First-principles data

Crystal  Space group  Case  Method  Phonon thermal conductivity along the a axis [W/(m K)]  Lattice thermal conductivity κl in the b direction [W/(m K)]  Phonon thermal conductivity parallel to c [W/(m K)]
CuSnF6  No. 2  at T = 300 K  r²SCAN  4.2  3.4  5.4